| Compound | Symmetry | Case | Method | Remark | Result |
|---|---|---|---|---|---|
| wurtzite beryllium monoxide | P6₃mc, no. 186 | O vacancy (V_O), total magnetic moment 0 μB for q = +2 and 1 μB for q = +1 | r2SCAN | such values missed their lab check | emission width at 0 K (electron capture at charge +2) 0.89 eV |
| monoclinic hafnium(IV) oxide | P2₁/c, no. 14 | H interstitial defect complexed with a W substitutional on Hf (Hᵢ–W_Hf), total magnetic moment 1 μB for q = +2 and 2 μB for q = +1, metastable configuration at q = +1 | DD-r²SCAN | the pair isn't bound at some charges; such values missed their lab check | emission width at 0 K (electron capture at charge +2) 0.57 eV |
| anatase TiO2 | I41/amd | N on O's site, net spin 1 μB at charge +2 and 0 μB at charge +1, in a metastable form at charge +1 | DD-r²SCAN | one charge is never the lowest (negative U); it has rearranged away from the named sites; a lower electronic state was found; one vibration describes it poorly; the host also self-traps holes; such values missed their lab check | emission width at 0 K (hole capture at charge +1) 0.53 eV |
| monoclinic zirconium(IV) oxide | P2₁/c, no. 14 | native O interstitial (Oᵢ), total magnetic moment 1 μB for q = -1 and 0 μB for q = -2 | HISS | one charge is never the lowest (negative U); such values missed their lab check | emission width at 0 K (electron capture at charge -1) 0.69 eV |
| sphalerite zinc monoselenide | - | Sn substitutional on Zn (Sn_Zn), total magnetic moment 1 μB for q = +1 and 0 μB for q = 0 | DD-r²SCAN | such values missed their lab check | emission width at 0 K (electron capture at charge +1) 0.22 eV; emission width at 0 K (hole capture at charge 0) 0.21 eV |
| α-quartz silicon(IV) oxide | - | O vacancy complexed with a C substitutional on O (V_O–C_O), total magnetic moment 0 μB for q = +2 and 1 μB for q = +1 | HISS | an unsure charge correction; such values missed their lab check | emission width at 0 K (electron capture at charge +2) 0.69 eV |
| wurtzite aluminium nitride | - | Mn substitutional on Al (Mn_Al), total magnetic moment 3 μB for q = +1 and 4 μB for q = 0 | HSE06 | such values missed their lab check | emission width at 0 K (electron capture at charge +1) 0.64 eV |
| diamond cubic Si | Fd-3m | Ge on Si's site next to S on Si's site, net spin 1 μB at charge +1 and 0 μB at charge 0 | HISS | such values missed their lab check | emission width at 0 K (electron capture at charge +1) 0.06 eV; emission width at 0 K (hole capture at charge 0) 0.07 eV |
| wurtzite zinc monoxide | - | zinc–oxygen divacancy (V_Zn–V_O), total magnetic moment 1 μB for q = +1 and 0 μB for q = 0 | HISS | such values missed their lab check | emission width at 0 K (electron capture at charge +1) 0.48 eV |
| 4H-SiC | P63mc | B on C's site next to Mg on Si's site, on the quasi-cubic site of C and the quasi-cubic site of Si, net spin 0 μB at charge -1 and 1 μB at charge -2, in a metastable form at charge -1 | HSE06 | such values missed their lab check | emission width at 0 K (electron capture at charge -1) 0.43 eV; emission width at 0 K (hole capture at charge -2) 0.40 eV |
| disilicon dinitride oxide (Si₂N₂O) | Cmc2₁, no. 36 | C substitutional on N (C_N), total magnetic moment 0 μB for q = +1 and 1 μB for q = 0 | HISS | such values missed their lab check | emission width at 0 K (electron capture at charge +1) 0.65 eV |
| α-aluminum(III) oxide | - | O vacancy complexed with a C substitutional on O (V_O–C_O), total magnetic moment 1 μB for q = +1 and 0 μB for q = 0, metastable configuration at q = +1 | DD-r²SCAN | such values missed their lab check | emission width at 0 K (electron capture at charge +1) 0.72 eV; emission width at 0 K (hole capture at charge 0) 0.74 eV |
| hexagonal lanthanum sesquioxide | - | N substitutional on O (N_O), total magnetic moment 1 μB for q = 0 and 0 μB for q = -1 | r2SCAN | such values missed their lab check | emission width at 0 K (electron capture at charge 0) 0.42 eV |
| carbon (C) | Fd3̄m, no. 227 | substitutional Cl (Cl_C), total magnetic moment 2 μB for q = +1 and 3 μB for q = 0 | HISS | the spin is unsure; such values missed their lab check | emission width at 0 K (electron capture at charge +1) 0.53 eV; emission width at 0 K (hole capture at charge 0) 0.48 eV |
| ordered Hf₀.₅Zr₀.₅O₂ | Pc, no. 7 | O vacancy complexed with a La substitutional on Zr (V_O–La_Zr), on the O sublattice with 1 Hf and 2 Zr neighbours, average bond length 2.11 Å, total magnetization 1 μB for q = -2 and 0 μB for q = -3 | DD-r²SCAN | one charge is never the lowest (negative U); the host also self-traps holes; such values missed their lab check | emission width at 0 K (hole capture at charge -3) 0.46 eV |
| C-type yttrium sesquioxide | - | Sb substitutional on Y (Sb_Y), Y site type: 6 × O at mean 2.28 Å, spin polarization 1 μB at q = +1 and 0 μB at q = 0 | r2SCAN | one charge is never the lowest (negative U); such values missed their lab check | emission width at 0 K (electron capture at charge +1) 0.54 eV |